Compound; Case; Functional; Remark; Desorption energy of the gaseous product [eV]
amorphous SiO2 surface with 4.1 OH nm⁻²; etch step (*O)2Si(OH)2 + HF(g) + H2O(g) → (*O)SiF(OH)2 + *OH + H2O(g) (HF breaking the Si-O back bond, with H2O as the proton's relay), initial first coordination shell of one Si: four O neighbors at 1.60, 1.63, 1.64, 1.64 Å, in-plane cell area 1.45 nm²; RPBE//r2SCAN+rVV10; "not checked against measurements; a better way to the gas may need less; one patch of a glass that a learned potential made; one site of one small amorphous model; the surface is metastable, as it has a lower form"; 0.25
β-Si3N4(0001) surface with 6.0 NH2 groups and 6.0 NH groups per nm²; "etch step (*N)2Si(OH)2 + H2O(g) + H2O(g) → (*N)Si(OH)3 + *NH + H2O(g) (H2O breaking the Si-N back bond, with a second H2O as the proton's relay; once the site has reacted with 1 H2O; the site also has a dative bond to *NH2), simulation box with 1.50 nm² in-plane area"; HSE06-D3(BJ)//r2SCAN+rVV10; "not checked against measurements; a better way to the gas may need less; includes the relief of any strain from the step before; other bonds change too"; 0.72
Si(111) whose top-layer Si atoms each carry one F; etch step (*Si)3Si• + PF5(g) → (*Si)3SiF + PF4(g) (the dangling bond taking F from PF5), periodic surface cell, 1.15 nm² in area; HSE06-D3(BJ)//r2SCAN+rVV10; not checked against measurements; 0.19
Ge(110), with one H on each top Ge atom; "etch step (*Ge)(*GeH)GeF2 + HF(g) + H2O(g) → (*GeH)GeF3 + *GeH + H2O(g) (HF breaking the Ge-Ge back bond, with H2O as the proton's relay; once the site has reacted with 1 HF), 1.36 nm² cell"; RPBE//r2SCAN+rVV10; "not checked against measurements; a better way to the gas may need less; other bonds change too"; 0.06
Ru(10-10) with 1.1×10¹⁴ F/cm² on its terrace; etch step *RuO3 + *F → RuO3F(g) (the Ru is an adatom, and takes F from the terrace), periodic surface cell, 0.92 nm² in area; rev-vdW-DF2//r2SCAN+rVV10; "not checked against measurements; its electronic state is in doubt; r2SCAN+rVV10's magnetism here may be an artefact; the open-shell product is less sure"; 7.12